Calculated properties

1. fluorite cadmium(II) fluoride, (111) surface plane, 19.0 Å thin film: r2SCAN meta-GGA electron affinity χ 4.70 eV; vs measured: CdF2 (fluorite, Fm-3m): electron affinity = 4 eV (single crystal, photoemission yield)
2. bismuth oxyselenide (Bi2O2Se) [I4/mmm], (101) surface plane, 7.4 Å thin film: DFT (PBE) electron affinity χ 2.93 eV
3. CdZnNF [P3m1], (11-20) surface plane, 6.8 Å thin film: DFT (PBEsol) electron affinity χ 4.79 eV
4. MgSiO3 [R3c], (11-20) surface, 9.8 Å film: DFT-LDA electron affinity χ 3.58 eV
5. CdAs [Pbca], (010) surface plane, 7.8 Å thin film: DFT-LDA electron affinity χ 4.03 eV
6. InGaSSe, As dopant on a S site in a sheet, 1 of 9 replaced: DFT (PBE) electron affinity χ 5.52 eV
7. germanium phosphide (GeP), neutral Ge vacancy defect (site 3 of 3) in a sheet, simulation box of 36 atoms: HSE06 hybrid DFT (remark: doubtful) electron affinity χ 4.90 eV
8. Cd3ZnTe4 [Cm], (010) surface plane, 11.3 Å thin film: revPBE+D3(BJ) electron affinity χ 3.49 eV
9. copper gallium disulfide (CuGaS2) [Pmn2_1], (100) surface plane, 7.5 Å thin film: PBE+D3 electron affinity χ 4.11 eV
10. HfZrSeS3, two-dimensional crystal: DFT (PBE) electron affinity χ 5.16 eV
11. InGaS2 [P-3m1], two-dimensional crystal, 3L: HSE06@PBE (remark: doubtful) electron affinity χ 4.45 eV
12. Ga2AlBAs4 [P3m1], (11-20) surface, 5.8 Å film: PBE+D3(BJ) electron affinity χ 4.84 eV
13. GeSi2N4 [P21/m], (010) surface, 7.5 Å film: DFT-LDA electron affinity χ 5.21 eV
14. alpha-cristobalite GeO2 [P41212], (100) surface, 9.9 Å film: DFT (PBEsol) electron affinity χ 5.07 eV
15. rhombohedral germanium monotelluride, (11-20) surface plane, 6.2 Å thin film: HSE06@PBE electron affinity χ 4.11 eV; vs measured: GeTe (R3m): electron affinity = 4.2 eV (2e+20 carriers per cm³, from Al-Al2O3-GeTe junction, tunnelling)
16. BiSbSeTe2 [R3m], sheet, 2 layers: r2SCAN+D3(BJ) (remark: doubtful) electron affinity χ 4.34 eV